DFT results

Crystal	Symmetry	Case	Theory	Remark	Effective mass of electrons [m_e]	lab value
ordered GaSe0.5S0.5	-	nanosheet	DFT (PBE)	-	0.19	-
GeSi11	Cm	-	r2SCAN meta-GGA	doubtful	0.27	-
scandium gallium aluminum nitride Sc3GaAl2N6	Cm	in the Sc3InAl2N6 lattice	r2SCAN meta-GGA	-	0.27	-
β-Ge3N4	P6_3/m	biaxially strained by +1% in the (0001) plane	DFT (PBEsol)	-	0.23	-
ordered W0.75Mo0.25Se2	Pmm2	uniaxially strained by +3.6% along [010], zero transverse strain	DFT (PBE)	doubtful	0.77	-
lithium tin fluoride Li2SnF6	P-31m	ε_[11-20] = +0.5%, uniaxial	r2SCAN meta-GGA	-	0.79	-
magnesium zinc oxide MgZn2O3	Cm	-	DFT (PBEsol)	-	0.22	-
Te3MoO12	R-3	biaxially strained by -0.5% in the (0001) plane	optB88-vdW	-	0.57	-
WSSe	P-3m1	+1% uniaxial strain along [11-20]	PBE+D3(BJ)	doubtful	0.52	-
BaSrHf2O6	Fm-3m	-	DFT-LDA	doubtful: the cell's symmetry or starting geometry may have kept it from a lower structure	0.45	-
BaCaHf2O6	P4/mmm	on the lattice of BaCaTi2O6	DFT (PBEsol)	-	0.42	-
LaAlO3	Imma	at 4.5 GPa	DFT (PBEsol)	-	0.60	-
La2Na2Si3O10	I4/mmm	-	DFT (PBEsol)	-	0.43	-
rock-salt AgCl	-	ε_biax = +1% in the (001) plane, all other strains zero	TASK	-	0.31	unstrained AgCl (Fm-3m): electron mass = 0.43 m_e
Cd3Mg3SeTe5	P3m1	shear strain of +4.5% between the [11-20] and [1-100] directions	DFT (PBE)	-	0.12	-
Mg4Zn3O7	Imm2	-	AM05	-	0.26	-
wurtzite CdS	P63mc	+4.5% shear strain between [11-20] and [0001]	r2SCAN meta-GGA	-	0.16	unstrained CdS (P63mc): electron mass = 0.2 m_e (at Γ)
KF	Fm-3m	+2% uniaxial strain along [001]	r2SCAN+D3(BJ)-ATM	-	0.55	-
ordered Sc0.5In0.125Al0.25Ga0.125N	P2/m	-	r2SCAN+rVV10	-	0.32	-
yttrium indium aluminum nitride Y3In2Al3N8	Cm	biaxially strained by -0.8% in the (001) plane	PW91	doubtful	0.48	-
MgCaPI	R3m	-	GLLB-SC	-	0.46	-
cubic Ca3PCl3	-	-	DFT (PBEsol)	-	0.42	-
ordered MgSn0.25Ge0.25Si0.5N2	P1	-	DFT (PBEsol)	-	0.29	-
Pb3HfTi2O9	Pmm2	-	LDA+U	-	0.31	-